Q: What does PET-MAD-S 1.6 (machine-learned potential) give for HT-TiPtGe?
A: The energy of formation is -0.85 eV/atom.

Q: What does optPBE-vdW give for Cu2SnSSe2 (Cmc21) (remark: doubtful: it includes the strain energy of another functional's geometry)?
A: The energy of formation is -0.30 eV/atom.